Computed values

Cd3Ga2As2Se2S [Imm2]; r2SCAN meta-GGA; density 5.32 g/cm³; energy above competing phases 26 meV/atom; cohesive energy 2.89 eV/atom
Na7CN2 [C2/m]; r2SCAN meta-GGA; density 1.36 g/cm³; energy above competing phases 34 meV/atom; cohesive energy 2.73 eV/atom; states at Fermi level 0.22 per eV per atom
ZnBe4(CN2)5 [C2]; r2SCANh; density 2.50 g/cm³; energy above competing phases 49 meV/atom
potassium indium tungstate (KInW2O8) [#164]; r2SCAN meta-GGA; density 5.05 g/cm³; energy above competing phases 34 meV/atom; cohesive energy 5.74 eV/atom
KAsP2O7 [#15], no spin; r2SCAN meta-GGA; density 3.03 g/cm³; cohesive energy 4.87 eV/atom
Al6C3N2 [#166]; r2SCAN+rVV10; density 3.06 g/cm³; energy above competing phases 102 meV/atom; cohesive energy 5.68 eV/atom; states at Fermi level 0.06 per eV per atom; vs experimental value: density 3.076 g/cm³ (X-ray density, X-ray diffraction)
RbKAuSb [Pmmn]; r2SCAN+rVV10; density 5.30 g/cm³; energy above competing phases 6 meV/atom; cohesive energy 2.67 eV/atom
NF3 [P-3]; rev-vdW-DF2; density 1.93 g/cm³; energy above competing phases -473 meV/atom
ScSI [Pmmn]; r2SCAN meta-GGA; density 3.62 g/cm³; energy above competing phases -18 meV/atom; cohesive energy 4.63 eV/atom
magnesium vanadium oxide Mg4VO5 [#164]; r2SCAN+U; density 4.00 g/cm³; energy above competing phases 51 meV/atom
Fe3Zn intermetallic [#221]; r2SCAN meta-GGA; density 8.00 g/cm³; energy above competing phases 26 meV/atom; cohesive energy 3.85 eV/atom; states at Fermi level 0.68 per eV per atom
silica (SiO2) [#12]; r2SCAN+rVV10; density 2.42 g/cm³; cohesive energy 6.52 eV/atom; vs experimental value: SiO2 (tridymite, orthorhombic): density 2.27 g/cm³; SiO2 (α): cohesive energy 1851 kJ/mol (0 K, from formation enthalpies)
lithium niobium boride LiNbB4 [#191]; r2SCAN meta-GGA; density 4.26 g/cm³; energy above competing phases 36 meV/atom; cohesive energy 5.98 eV/atom; states at Fermi level 0.10 per eV per atom
As2Se3 [R-3]; r2SCAN+rVV10; density 4.68 g/cm³; cohesive energy 2.89 eV/atom; vs experimental value: As2Se3 (amorphous, glass): density 4.69 g/cm³; As2Se3 (phase not stated): cohesive energy 2.93 eV per atom (heats of formation)
AlHfBO5 [#15]; r2SCAN meta-GGA; density 6.91 g/cm³; energy above competing phases 95 meV/atom; cohesive energy 6.97 eV/atom
Al3Si9O3N13 [#6]; r2SCAN meta-GGA; density 3.13 g/cm³; cohesive energy 6.04 eV/atom
copper beryllium aluminum selenide CuBe6AlSe8 [#216]; HSE06 hybrid DFT; density 4.39 g/cm³; energy above competing phases 54 meV/atom
SiPo2 [#14]; r2SCAN meta-GGA; density 6.74 g/cm³; energy above competing phases 114 meV/atom; cohesive energy 2.91 eV/atom
LiSn [Cmcm]; rev-vdW-DF2; density 4.77 g/cm³; states at Fermi level 0.231 per eV per atom
barium nickel oxide BaNi4O8 [#166]; r2SCAN+U; density 4.68 g/cm³; energy above competing phases 48 meV/atom
InSnGeAs [#31]; r2SCAN+rVV10; density 5.58 g/cm³; energy above competing phases 38 meV/atom; cohesive energy 3.45 eV/atom
Al2SiB2 [#62]; r2SCAN meta-GGA; density 2.77 g/cm³; energy above competing phases 4 meV/atom; cohesive energy 4.88 eV/atom
lithium gallium silicide LiGa6Si [#44]; r2SCAN+rVV10; density 4.50 g/cm³; energy above competing phases 39 meV/atom; cohesive energy 3.16 eV/atom
indium sulfide In4S3 [#62]; r2SCAN meta-GGA; density 4.60 g/cm³; energy above competing phases 38 meV/atom; cohesive energy 3.20 eV/atom
titanium vanadium boride TiV2B6 [#65]; DFT (PBEsol); density 5.02 g/cm³; energy above competing phases 9 meV/atom; states at Fermi level 0.37 per eV per atom
ScMn4Co8Ga3 intermetallic [#221]; r2SCAN meta-GGA; density 8.19 g/cm³; energy above competing phases 87 meV/atom; cohesive energy 4.14 eV/atom; states at Fermi level 0.92 per eV per atom
Si5P6H2 [#217]; r2SCAN meta-GGA; density 2.12 g/cm³; cohesive energy 3.86 eV/atom
K2Cu3(SeO3)4 [#12]; r2SCAN+U; density 4.34 g/cm³; energy above competing phases 9 meV/atom
L12 FePt3 [Pm-3m]; r2SCAN meta-GGA; density 18.17 g/cm³; energy above competing phases -32 meV/atom; cohesive energy 5.73 eV/atom; states at Fermi level 0.73 per eV per atom; vs experimental value: density 18.41 g/cm³ (isoferroplatinum, calculated from X-ray cell)
LaSbSiO6 [#188]; r2SCAN meta-GGA; density 5.63 g/cm³; energy above competing phases 30 meV/atom; cohesive energy 5.83 eV/atom
calcium tin telluride CaSn4Te5 [#123]; r2SCAN+rVV10; density 6.00 g/cm³; energy above competing phases 7 meV/atom; cohesive energy 3.47 eV/atom; states at Fermi level 0.00 per eV per atom
Mg2Sn2As3P [#5]; r2SCAN+rVV10; density 4.21 g/cm³; energy above competing phases 2 meV/atom; cohesive energy 3.31 eV/atom